Computed values

Crystal  Symmetry  System  experiment  Theory  Computed band gap [eV]
BaCuSF  P4/nmm  -  band gap 3.2 eV (P4/nmm, 298 K, bulk, undoped)  PBE0  3.47
C$_{28}$H$_{20}$N$_{2}$O$_{4}$  C2/c  pressurized to 3 GPa  -  DD-r2SCANH  1.99
Cd3HgZnS5  R3m  -  -  HSE06  1.60
cubic perovskite KMnCl$_{3}$  -  (111)-plane biaxial strain: -1%  -  GW (G0W0 from HSE06)  6.68
SiCl$_{2}$F$_{3}$I  Cmce  pressurized to 2 GPa  -  r2SCAN+D3(BJ)  2.42
Pt$_{3}$AuZn$_{4}$  P4/mmm  uniaxial [100] strain of +1.5%, laterally clamped  -  PBEsol  0.00
AlN  -  applied [11$\bar{2}$0]–[1$\bar{1}$00] shear of +3.38%  unstrained AlN (wurtzite, P63mc): band gap 6.0 eV (300 K)  HSE06  5.61
Hf$_{5}$S$_{2}$Se$_{6}$Te$_{2}$  P3m1  +2.4% (0001) biaxial strain, out-of-plane dimension fixed  -  HSE06+D3(BJ)  0.31